First-principles data

At the r²SCAN level, Ba4Hf3S10 (I4/mmm) shows a lattice constant a of 4.973 Å, a lattice constant c of 35.57 Å, a density of 5.306 g/cm³ and a mean distance to the nearest neighbour of 2.677 Å.